With PBEsol ΔSCF on r2SCAN geometries, we obtain for a tungsten dopant on an indium site paired with a gallium dopant on an indium site in c-indium(III) oxide (charge +3, on the In site with 6 O at 2.13 to 2.23 Å, atom: W with 6 O at 1.85 to 2.11 Å, part of the defect) (remark: such values missed their lab check, which had only other elements) a W 4f core-level binding energy shift relative to substitutional W on the In site in charge state +3 of -0.10 eV.

Calculations on a tungsten dopant on a hafnium site paired with a carbon dopant on an oxygen site in monoclinic hafnia (charge 0, on the O site with 3 Hf at 2.04 to 2.14 Å, atom: W with 1 C at 1.77 Å and 6 O at 2.02 to 2.47 Å, part of the defect) with PBEsol ΔSCF on r2SCAN geometries (remark: such values missed their lab check, which had only other elements) yield a W 4f core-level binding energy shift relative to substitutional W on the Hf site in charge state +2 of -2.81 eV.

With LAK ΔSCF on r2SCAN geometries, we obtain for a W atom (bonded to 1 H at 1.87 Å, 2 O at 2.03 to 2.08 Å and 6 W at 2.72 to 3.27 Å; bonded to the added H; in the electrode's outer plane that the polarization points away from) at interstitial H (0.9 Å outside the electrode's outer plane that the polarization points away from) in a stack of orthorhombic Hf$_{0.5}$Zr$_{0.5}$O$_2$ capacitor with W(001) electrodes and 6.0 excess oxygen atoms per nm² (remark: atoms' shifts narrowly missed their lab check; one small model of the interface; the stack has a lower, rebuilt form) a change in the same atom's W 4f binding energy on introducing the defect of 0.17 eV.

Calculations on a W atom (bonded to 10 W at 2.65 to 3.15 Å and 1 Hf at 3.15 Å; 3.8 Å from the defect's centre; in the electrode's outer plane) at N on O's site (1.5 Å outside the electrode's outer plane) in a stack of m-HfO$_2$(010) sandwiched by W(110) electrodes with LAK ΔSCF on r2SCAN geometries (remark: atoms' shifts narrowly missed their lab check; one small model of the interface; atoms move off their sites) yield a change in the same atom's W 4f binding energy on introducing the defect of -0.53 eV.

With LAK ΔSCF on r2SCAN geometries, we obtain for a W atom (bonded to 1 O at 2.24 Å and 10 W at 2.65 to 3.28 Å; bonded to the added W; in the electrode's outer plane) at W on Al's site (2.4 Å into the amorphous Al2O3 from the electrode's outer plane) in a stack of amorphous Al$_2$O$_3$ film with W(110) top and bottom electrodes and 6.2 × 10¹⁴ cm⁻² of extra oxygen (remark: atoms' shifts narrowly missed their lab check; one small model of the interface; the stack has a lower, rebuilt form; includes a wider rearrangement of the stack) a change in the same atom's W 4f binding energy on introducing the defect of -0.15 eV.